Simulation summary

| Formula | Symmetry | System | Functional | Remark | Result |
|---|---|---|---|---|---|
| CsRbPtCl3Br3 | R3m, rhombohedral | - | HSE06@PBE | - | calculated energy band gap 2.80 eV |
| Zn6S2Se3Te | Cm, monoclinic | [010] axis strained uniaxially by -2.4% | PET-OMat-S (machine-learned potential) | - | strain-induced change in total energy 3.279 meV per atom; stress along the uniaxial loading direction (positive for tension) -1.908 GPa |
| GeC | R-3m, rhombohedral | under 4.5 GPa | GLLB-SC | - | CBM effective mass 0.33 mₑ |
| Sr2SnZrO6 | P4/mmm | - | HSE06 | - | calculated lowest direct bandgap 4.441 eV |
| TiCrC2 | R-3m, rhombohedral | under biaxial strain of +0.8% in the (11-20) plane | SevenNet-l3i5 (machine-learned potential) | - | strain-induced change in total energy 1.536 meV per atom; mean in-plane stress (negative in compression) 3.315 GPa |
| LiBiZr2O6 | P4/mmm, tetragonal | using the LiBiGe2O6 cell parameters | HSE03 | - | calculated energy band gap 3.59 eV |
| Sn3PtSe8 | C2/m, monoclinic | under biaxial strain of +1% in the (001) plane | rev-vdW-DF2 | - | CBM effective mass 0.36 mₑ |
| HgSO4 | Pmn21, orthorhombic | using the CdSO4 cell parameters | PW91 | - | CBM effective mass 0.36 mₑ |
| ordered Sc1.5In0.5BN3 | C2, monoclinic | - | rSCAN | doubtful: it includes the strain energy of another functional's geometry | E_f -0.89 eV atom⁻¹ |
| AuI | - | sheet | HSE06 | - | valence band maximum below the vacuum level 5.75 eV |
| HgPbSSe | Pmm2, orthorhombic | - | r2SCAN | - | atomic volume 32.5 Å³ per atom |
| KNaGeAs2 | Ima2, orthorhombic | under biaxial strain of -1.5% in the (001) plane | PBE | - | calculated lowest direct bandgap 0.719 eV |